Task: estimate the DFT (PBEsol) result for the neutral Al vacancy (V$_{Al}$) in ordered In$_{1.5}$Al$_{0.5}$O$_3$ in R3 (supercell of 40 atoms).
Answer: net μ$_{spin}$ per cell 3 Bohr magnetons and max. atomic spin moment m$_s$ 0.375 Bohr magnetons

Q: What does DFT (LDA) give for ordered Ga$_{0.5}$Al$_{0.5}$As$_{0.5}$P$_{0.5}$ in Pm?
A: The calculated band gap is 1.12 eV.